## BeCu2HfTe4 (space group I-4)
PET-MAD-S 1.6 (machine-learned potential) results
lowest optical phonon at the zone centre (negative if imaginary): 43.43 cm⁻¹

## tetragonal BaRhPb3 (space group No. 107)
PBEsol results
lowest optical phonon at the zone centre (negative if imaginary): 49.36 cm⁻¹

## monoclinic TiWO5 (space group No. 15)
PBEsol results
lowest optical phonon at the zone centre (negative if imaginary): -168.9 cm⁻¹

## AgRhSe2 (space group R-3m)
PBEsol results
lowest optical phonon at the zone centre (negative if imaginary): 53.68 cm⁻¹

## trigonal Rb3ClBr2 (space group No. 164)
LDA results
lowest optical phonon at the zone centre (negative if imaginary): 56.80 cm⁻¹

## rhombohedral TaV2CrN4 (space group No. 160)
PET-OMat-S (machine-learned potential) results
lowest optical phonon at the zone centre (negative if imaginary): 103.6 cm⁻¹

## MgTaPt6 (space group P4/mmm)
EAM (force field) results
lowest optical phonon at the zone centre (negative if imaginary): 62.70 cm⁻¹

## orthorhombic Zr2HgAl (space group No. 65)
PET-OMat-S (machine-learned potential) results
lowest optical phonon at the zone centre (negative if imaginary): 59.95 cm⁻¹

## rhombohedral Ti3CrTe6 (space group No. 148)
PET-OMat-S (machine-learned potential) results
lowest optical phonon at the zone centre (negative if imaginary): 65.30 cm⁻¹

## trigonal FePbTeO6 (space group No. 149)
PET-OMat-S (machine-learned potential) results
remark: doubtful: it relaxed to a cell whose proportions differ from the given one's by over 8%
lowest optical phonon at the zone centre (negative if imaginary): 98.97 cm⁻¹

## orthorhombic MnFePtNi5 (space group No. 38)
PBEsol results
lowest optical phonon at the zone centre (negative if imaginary): 127.8 cm⁻¹

## Cu3Au-type PtCu3
EAM (force field) results
lowest optical phonon at the zone centre (negative if imaginary): 143.0 cm⁻¹

## orthorhombic PbMgSe2 (space group No. 26)
MACE-MPA-0 (machine-learned potential) results
lowest optical phonon at the zone centre (negative if imaginary): 20.97 cm⁻¹

## triclinic Cu2Ga2SSe3 (space group No. 1)
PET-OMat-S+D3(BJ) (machine-learned potential) results
lowest optical phonon at the zone centre (negative if imaginary): 45.96 cm⁻¹

## tetragonal MgIrLi2 (space group No. 123)
PBEsol results
lowest optical phonon at the zone centre (negative if imaginary): 165.8 cm⁻¹

## triclinic C4H6O2Te2 (space group No. 2)
PET-OMAD-S+D3(BJ) (machine-learned potential) results
lowest optical phonon at the zone centre (negative if imaginary): 41.90 cm⁻¹

## monoclinic C7H4I2Se (space group No. 11)
PET-MAD-S 1.6+D3(BJ) (machine-learned potential) results
lowest optical phonon at the zone centre (negative if imaginary): 25.65 cm⁻¹

## tetragonal Zr2AgNiCu2In2 (space group No. 115)
PET-OMat-S (machine-learned potential) results
lowest optical phonon at the zone centre (negative if imaginary): 54.00 cm⁻¹

## C10H2F4O2Te (space group P-1)
rVV10 results
lowest optical phonon at the zone centre (negative if imaginary): 38.80 cm⁻¹

## monoclinic Co3Ag7 (space group No. 12)
MACE-MPA-0 (machine-learned potential) results
lowest optical phonon at the zone centre (negative if imaginary): 58.97 cm⁻¹

## cubic HfCo3 (space group No. 221)
PBEsol results
lowest optical phonon at the zone centre (negative if imaginary): 129.4 cm⁻¹

## tetragonal Sc5Ni4Ga (space group No. 123)
PET-OMat-S (machine-learned potential) results
lowest optical phonon at the zone centre (negative if imaginary): 58.13 cm⁻¹

## CsNa2AsSe4 (space group I-42m)
PET-MAD-S 1.6+D3(BJ) (machine-learned potential) results
lowest optical phonon at the zone centre (negative if imaginary): 30.45 cm⁻¹

## TaRuGe (space group P-6m2)
PBEsol results
lowest optical phonon at the zone centre (negative if imaginary): 116.7 cm⁻¹

## tetragonal TiNb2In (space group No. 131)
HISS results
lowest optical phonon at the zone centre (negative if imaginary): 71.44 cm⁻¹

## tetragonal Ni5Ag2Sb (space group No. 139)
HSE06 results
lowest optical phonon at the zone centre (negative if imaginary): 91.78 cm⁻¹

## rhombohedral YGa5AlN7 (space group No. 160)
SevenNet-l3i5 (machine-learned potential) results
lowest optical phonon at the zone centre (negative if imaginary): -43.79 cm⁻¹

## rhombohedral Ti2V3Cu (space group No. 166)
PBEsol results
lowest optical phonon at the zone centre (negative if imaginary): 115.7 cm⁻¹

## GdPd2In3 (space group P6/mmm)
PBEsol results
lowest optical phonon at the zone centre (negative if imaginary): -40.21 cm⁻¹

## tetragonal CaLuSeS (space group No. 99)
r2SCAN results
lowest optical phonon at the zone centre (negative if imaginary): 55.16 cm⁻¹

## BaNbP2 (space group R-3m)
PET-OMat-S (machine-learned potential) results
lowest optical phonon at the zone centre (negative if imaginary): 77.68 cm⁻¹

## Nb6WPd (space group I4/mmm)
HSE06 results
lowest optical phonon at the zone centre (negative if imaginary): 120.0 cm⁻¹